| Crystal | Symmetry | System | Method | Result |
|---|---|---|---|---|
| LiTlSSe | I212121 | - | PBEsol | lowest optical phonon at the zone centre (negative if imaginary) 48.70 cm⁻¹ |
| β-HgS | F-43m | +2% biaxial strain in the (001) plane | Stillinger-Weber (force field) | lowest optical phonon at the zone centre (negative if imaginary) 342.2 cm⁻¹ |
| LaPdSi (lanthanum palladium silicide) | I4₁md | +2.25% [110] uniaxial strain | PBEsol | lowest optical phonon at the zone centre (negative if imaginary) 70.14 cm⁻¹ |
| RbIrS₂ (rubidium iridium sulfide) | R3m | - | PBEsol | lowest optical phonon at the zone centre (negative if imaginary) 78.39 cm⁻¹; mean electronic relative permittivity 9.016; long-wavelength refractive index (mean over directions) 3.003 |